We ran r2SCAN meta-GGA on TmPt5 in F-43m and found that its mass per unit volume is 18.49 g cm⁻³ and its density of states at the Fermi level is 0.821 per eV per atom.

We ran r2SCAN meta-GGA on C4 Os1 Re4 W1 in P-6m2 and found that its mass per unit volume is 17.72 g cm⁻³, its formation energy ΔEcp relative to the most competing phases is 116 meV atom⁻¹, its atomization energy per atom is 7.65 eV per atom and its density of states at the Fermi level is 0.38 per eV per atom.

We ran r2SCAN+U on Ba2 Cu1 La4 O10 Pt1 in Cmmm and found that its mass per unit volume is 7.42 g cm⁻³ and its formation energy ΔEcp relative to the most competing phases is 0 meV atom⁻¹.

We ran r2SCAN+rVV10 on Be2 S5 Sc1 Sm1 in C222₁ and found that its mass per unit volume is 3.44 g cm⁻³ and its formation energy ΔEcp relative to the most competing phases is 172 meV atom⁻¹.

We ran r2SCAN meta-GGA on CuV3Se6 in P-1 and found that its mass per unit volume is 5.56 g cm⁻³, its formation energy ΔEcp relative to the most competing phases is 33 meV atom⁻¹, its atomization energy per atom is 4.11 eV per atom and its density of states at the Fermi level is 0.23 per eV per atom.

We ran r2SCAN meta-GGA on C2 Cr5 Se1 in P-1 and found that its mass per unit volume is 6.11 g cm⁻³, its formation energy ΔEcp relative to the most competing phases is 164 meV atom⁻¹, its atomization energy per atom is 4.42 eV per atom and its density of states at the Fermi level is 0.49 per eV per atom.

We ran r2SCAN+U on B1 F6 Ni1 in P-1 and found that its mass per unit volume is 3.03 g cm⁻³ and its formation energy ΔEcp relative to the most competing phases is 30 meV atom⁻¹.

When H2 O14 Pd1 S4 in P2₁/c is calculated with r2SCAN+rVV10, the mass per unit volume is 3.03 g cm⁻³, the formation energy ΔEcp relative to the most competing phases is -8 meV atom⁻¹ and the atomization energy per atom is 4.10 eV per atom.

When LaGaSiO5 in C2/c (no spin) is calculated with r2SCAN meta-GGA, the mass per unit volume is 5.51 g cm⁻³ and the atomization energy per atom is 6.23 eV per atom.

We ran r2SCAN meta-GGA on aluminum phosphate (AlPO₄) in P-43m and found that its mass per unit volume is 3.62 g cm⁻³, its formation energy ΔEcp relative to the most competing phases is 267 meV atom⁻¹ and its atomization energy per atom is 5.65 eV per atom. When AlPO4 (berlinite (trigonal), P3121) is measured, the density is 2.62 g/cm³ (from lattice parameters).

When B1 Co1 W1 in Pnma is calculated with r2SCAN meta-GGA, the mass per unit volume is 13.94 g cm⁻³, the atomization energy per atom is 6.65 eV per atom and the density of states at the Fermi level is 0.197 per eV per atom. As measured, B1 Co1 W1 (Pnma) has a density of 13.69 g/cm³.

When Ce1 Ge2 Ti1 in Pbcm is calculated with r2SCAN meta-GGA, the mass per unit volume is 6.58 g cm⁻³, the formation energy ΔEcp relative to the most competing phases is 250 meV atom⁻¹, the atomization energy per atom is 4.64 eV per atom and the density of states at the Fermi level is 0.61 per eV per atom.